First-principles data

PBEsol on HSE06 geometries gives the Ca-Cu pair (Ca(Hf)–Cu(i)) in m-hafnium oxide (charge +2, spin 1/2, about C1 symmetry, nucleus: Hf with 7 O at 2.04 to 2.23 Å, 2.1 Å from the atom with the most spin) (remark: the isotropic part lacks core polarization) an isotropic ¹⁷⁷Hf hyperfine coupling a of -11.5 MHz and an axial ¹⁷⁷Hf hyperfine coupling b (A∥ = a + 2b) of -0.38 MHz.